formula & symmetry & system & functional & remark & result \\
\hline
interstitial H in a stack of amorphous HfO2 between TiN(001) electrodes with 5.2 more O per nm² & - & 2.4 Å from the electrode's outer plane at interface 1, 8.6×10¹³ per cm² & r2SCAN meta-GGA & one site in one model; not checked against measurements & defect formation energy at the electrode Fermi level, referenced to H2 molecules -0.38 eV \\
amorphous In-Zn oxide (In:Zn = 5:1) & - & - & HSE06 hybrid DFT & a learned potential made the glass; not checked against measurements & mean mn* 0.217 m_0 \\
the gas-phase dissociative electron attachment e⁻ + TaCl3(NH2) → TaCl2(NH2)⁻ + Cl & - & - & r2SCAN-D4//ωB97X-D3(BJ) & not checked against measurements; a ground state's spin is unsure & 0 K thermochemical threshold energy 3.78 eV \\
reaction of surface-bound Mo(NH)Cl with one hydrogen adatom that leaves Mo(NH) and HCl adsorbed on the Mo/N-terminated (001) face of beta-phase Mo2N & - & - & r2SCAN+rVV10//rev-vdW-DF2 & the same calculation in rev-vdW-DF2 missed its lab check; the program warned about an electronic state; probably too high; only an estimate, as no saddle converged & activation energy Ea (reference: reactants adsorbed separately) 3.09 eV \\
amorphous 1:1:2 indium-gallium-zinc oxide & - & Zn atom (bonded to 3 O; to 4 O without the defect; 3.48 Å from the defect) at an O vacancy holding two H (charge 0; as two H on metals; the missing O was bonded to 3 In and 1 Zn; nearest metals In at 2.1 Å, Zn at 2.3 Å, In at 2.5 Å, In at 2.6 Å and Zn at 3.4 Å) & r2SCAN meta-GGA & such values missed their lab check; a learned potential made the glass; includes a lasting rearrangement of the glass & ⁶⁷Zn quadrupolar coupling constant C_Q 62.0 MHz; ηQ 0.06 \\
P21/c monoclinic phase of Hf0.5Zr0.5O2 with Sr dopants at 3.12% of cation sites and charge-neutralizing O vacancies at 1.56% of sites & - & epitaxial constraint: polar phase (111), biaxial strain +2%, orientation of lowest energy for this phase, 1 SQS, Zr16Hf15SrO63 & r2SCAN+rVV10 & - & effective number of nearest neighbors of Sr 5.8; mean Sr bond length 2.415 Å; effective number of nearest neighbors of Hf 6.6; mean Hf bond length 2.123 Å; effective number of nearest neighbors of Zr 6.6; mean Zr bond length 2.136 Å \\
wurtzite Ga0.75Sc0.25N with Y on 8.33% of the cation sites & - & stress-free, one quasi-random Ga32Sc12Y4N48 cell & DFT-LDA & the same calculation in HSE06 missed its lab check & calculated band gap (counting any defect levels) 2.44 eV \\
the aqueous equilibrium [Cu(H2O)4]⁺ + NCS⁻ ⇌ [Cu(NCS)(H2O)3] + H2O & - & ligand, in any protonation state: thiocyanate & ωB97M-V/SMD//B3LYP-D4 with 12 explicit outer waters plus a DLPNO-CCSD(T) correction found without them & the same calculation in ωB97M-V/SMD missed its lab check; the method's mean absolute error on like measurements is 2.3 log units & log10 K_assoc at T = 25 °C 6.2 \\
dissociation of adsorbed CH2NC(CH3)NCH2 into adsorbed CH2NC(CH3)NCH and an adsorbed H atom on Ni-terminated δ-Ni2Si(100) (axes b < a < c) & - & - & harmonic transition-state theory on r2SCAN+rVV10//rev-vdW-DF2 & the same calculation in rev-vdW-DF2 missed its lab check on barriers & lg(k_fwd/s⁻¹) at 200 °C 5.7; lg(k_fwd/s⁻¹) at 300 °C 7.1; lg(k_fwd/s⁻¹) at 400 °C 8.0; log10(k_rev/s⁻¹) at 300 °C, per site at unit coverages 9.3 \\
one K adatom on free-standing monolayer 1T-PtSe2 with one Pt vacancy & - & - & HSE06+rVV10 on r2SCAN+rVV10 geometries & the same calculation in r2SCAN+rVV10 missed its lab check; a much deeper state that heals the lattice may be missing & adsorption energy at the most stable site, relative to the isolated atom (positive = bound) 2.97 eV; ΔE at the most stable site, relative to an adatom on the defect-free sheet -1.04 eV \\
amorphous In-Ga oxide (In:Ga = 1:2) & - & O atom (bonded to 2 In and 1 Ga; 3.13 Å from the defect) at interstitial H (charge -1; as a hydroxyl; nearest metals Ga at 2.4 Å, In at 2.5 Å, In at 2.8 Å, Ga at 2.9 Å and Ga at 3.0 Å) & HSE06 on r2SCAN geometries & such values missed their lab check; a learned potential made the glass; it may ionize in a larger cell; metals trap two of the electrons, and in HSE06 such forms are almost never as stable as charge +1 & C_Q(¹⁷O) 5.41 MHz \\
pair of neutral Nb and Pt atoms in vacuum & - & lowest-energy state found, zero impact parameter, as a function of c.m. collision energy & scalar-relativistic Hartree-Fock & not checked against measurements & r_min(E = 300 eV) 0.959 Å; r_min(E = 1000 eV) 0.725 Å; r_min(E = 3000 eV) 0.530 Å \\
Zr2Al2O7 in non-crystalline form & - & reaction Al-O + H2O → Al-OH + H-O of one molecule with one Al-O bond, for cleavage of one 1.79 Å bond chosen for its low final-state energy, with attack on Al bound to 4 O and the leaving O bridging 2 Al and 1 Zr at 112° and 135° to the cleaved bond & PBE0-D3(BJ) on r2SCAN+rVV10 geometries & a learned potential made the glass; the molecule falls apart with no barrier; the attacked bond doesn't fully break & calculated band gap Eg of the simulation cell (Γ point, product) 6.17 eV \\
CCHCHCHCHC/Mo(110) adsorption system & - & - & rev-vdW-DF2 & this method missed its lab check & formation energy relative to CH4(g) and H2(g) 4.51 eV \\
bare (110) face of tungsten & - & reaction HfCl4 → HfCl3* + Cl* at a full inhibitor layer of acetic acid (bound by AcOH → C2H3O2* + ½ H2; 7.4 per nm²), less one molecule per cell,, in-plane cell area 1.48 nm², pressure of the gas 10 Pa & transition-state theory on optB88-vdW//r2SCAN+rVV10 & not checked against measurements; the inhibitors move aside, over an unknown barrier; with estimated vibrations & log10 of the rate constant from the adsorbed state in s⁻¹ at 250 °C -11.7 \\
gaseous PtCl2(CO)2 & - & - & PBE0-D3(BJ) & - & dipole moment μ 4.72 D; ε_HOMO -8.23 eV; calculated HOMO-LUMO gap 5.35 eV; vibrational zero-point energy 52.3 kJ mol⁻¹; molar entropy in the standard state at 298 K 390 J/(mol K) \\
iridium & Fm-3m & Nb on Ir's site at the 1/2⟨110⟩ 60° dislocation, b = 1/2⟨110⟩, line direction ⟨110⟩, slip plane (111), defect spacing of 8.1 Å along the line & RPBE on PBEsol geometries & the same calculation in r2SCAN missed its lab check in other metals & Eb to the dislocation, positive if attractive 0.53 eV \\
formation of Al(CH3CH(CH2)CH3)2* and Br* from Al(CH3CH(CH2)CH3)2Br* on the Al3Ta(110) slab terminated by Al atoms & - & - & r2SCAN+rVV10//rev-vdW-DF2 & the same calculation in rev-vdW-DF2 missed its lab check; the top lies below the separated reactants or products & Ea from the adsorbed reactant 0.33 eV; transition-state energy relative to the gas-phase reactant -1.55 eV \\
adsorption layer of NO on the (210) facet of TiSi (silicon termination, cell edges b < c < a) & - & 0.97 nm² surface supercell & r2SCAN+rVV10//rev-vdW-DF2 & not checked against measurements; the surface itself rearranges; a forced packing, past saturation & average adsorption energy per adsorbate at a coverage of 13.3 nm⁻² (negative if bound) -1.76 eV \\
splitting of surface-bound NH into adsorbed hydrogen and nitrogen atoms on Co/Si-terminated CoSi(100) & - & - & optB88-vdW//rev-vdW-DF2 & the same calculation in rev-vdW-DF2 missed its lab check & Ea from the adsorbed reactant 1.44 eV \\
amorphous SiO2 functionalized with Si-CH3 at 4.1 groups per nm² & - & etch step (*O)2Si(CH3)2 + HF(g) → (*O)SiF(CH3)2 + *OH (HF breaking the Si-O back bond), central Si with r(Si–O) = 1.64, 1.65 Å and r(Si–C) = 1.84, 1.85 Å before reaction, scissile bond 1.65 Å, A_cell = 1.45 nm² & transition-state theory on rev-vdW-DF2//r2SCAN+rVV10 & r2SCAN+rVV10 missed its lab check on barriers; may include the release of crowding strain; one patch of a glass that a learned potential made; one site of one small amorphous model & log₁₀[r(1 Torr, 25 °C)/s⁻¹] for reaction from the gas phase (r per free site) -11.9; log₁₀[r(1 Torr, 250 °C)/s⁻¹] for reaction from the gas phase (r per free site) -5.7; log₁₀[r(1 Torr, 600 °C)/s⁻¹] for reaction from the gas phase (r per free site) -2.4; base-10 logarithm of the first-order rate constant in s⁻¹ for reaction of the adsorbed reactant at 25 °C -9.0; base-10 logarithm of the first-order rate constant in s⁻¹ for reaction of the adsorbed reactant at 250 °C -0.2; base-10 logarithm of the first-order rate constant in s⁻¹ for reaction of the adsorbed reactant at 600 °C 4.5 \\
amorphous In-Zn-O with In:Zn = 1:1 & - & In atom (bonded to 6 O; 3.78 Å from the defect) at interstitial H (charge -1; as H on metal; nearest metals In at 2.0 Å, In at 2.0 Å, Zn at 2.8 Å, In at 2.9 Å and In at 3.8 Å) & LAK on r2SCAN geometries & such values missed their lab check, which had only other elements; a learned potential made the glass; usually not the lowest form at this charge; the sign means little, as η is near 1 & nuclear quadrupole interaction constant C_Q(¹¹⁵In) 248 MHz \\
diamond cubic elemental silicon & Fd-3m & tungsten interstitial defect, net magnetization 1 μB (q = +1), 0 μB (q = 0) & DD-r2SCAN & such barriers missed their lab check, and real ones can be far lower & Marcus barrier height for electron trapping at the defect with charge +1 1.57 eV; Marcus barrier for valence-band hole capture by the 0 charge state 0.18 eV \\
a Si dangling bond (backed by two Ge and one O) with added SH near the interface of HfO2/SiO2 on Si0.75Ge0.25(001) strained to Si & - & 0.4 Å into the Si0.75Ge0.25 from interface 4, the lower (001) face of Si0.75Ge0.25 against SiO2 & HSE06 hybrid DFT & one site in one model; shallow levels aren't counted; a lower structure may be missing & charge state stable throughout the band gap of Si0.75Ge0.25 0.00 e \\
TiN & Fm-3m & Nb on Ti's site at the top of the slip by 1/2[1-10] on (110) & r2SCAN meta-GGA & not checked against measurements & segregation energy at the site closest to the fault plane (negative = bound) -0.142 eV \\
entrance-channel complex of the gas-phase Mo(CO)5 + CH3OH → MoH(CH3O)(CO)5 oxidative addition & - & total electron spin 0 & ωB97M-V//ωB97X-D3(BJ) & not checked against measurements & ΔH(298 K) relative to separated reactants -86.7 kJ mol⁻¹ \\
Hf0.5Zr0.5O2:Sc (Pca2₁, 6.25% cation-site substitution, 1.56% of O sites vacant for charge balance) & - & Hf15Zr15Sc2O63 SQS (one configuration), (111) film strained biaxially by -1%, collective polarization reversal, o-t-o path & DFT (PBEsol) & not checked against measurements & polarization reversal barrier 44.7 meV per formula unit; energy of the switched state referenced to the as-built state, dopants staying on the same sites 5.0 meV per formula unit; ½ΔP on switching, c-axis component 52.4 μC/cm² \\
ligand-exchange pathway from TiCl4 + SiH2I2 to TiCl3I + SiH2ClI in the gas phase & - & - & CCSD(T)//ωB97X-D3(BJ) & not checked against measurements; its basis overbinds saddles with such heavy atoms, so the barrier is probably too low & activation enthalpy at 298 K relative to the separated reactants on the singlet surface 98.2 kJ mol⁻¹ \\
aqueous [Zr(C3H6NO2)(OH)3(H2O)] & - & octahedral, singlet, ligand bound by 1 amine N and 1 carboxyl O; ligand, in any protonation state: L-alaninate & ωB97M-V/SMD//B3LYP-D4 with 12 explicit outer waters & - & net IAO charge on the outer-sphere waters -0.06 e \\
perfect crystal of fcc Cu & - & pulled normal to (210) at 0 K with the lateral lattice held and no shear, in its smallest cell, which allows no slip & r2SCAN meta-GGA & - & mean lateral stress (at the highest normal stress, tension positive) 17.2 GPa \\
gallium monoarsenide & F-43m & Y on Ga's site at the intrinsic stacking fault on (111), defect charge of 0 & PBEsol on rescaled r2SCAN geometries (VASP) & not checked against measurements & segregation energy at the site closest to the fault plane (negative = bound) -0.189 eV \\
5-layer stack of BN in Ab Ca Ac Cb Bc stacking & - & site letters run upward through the stack, cations lowercase and anions uppercase & rev-vdW-DF2 & not checked against measurements & VBM energy with the top-side vacuum level set to zero -5.918 eV; E_CBM − E_vac (top side) -1.736 eV \\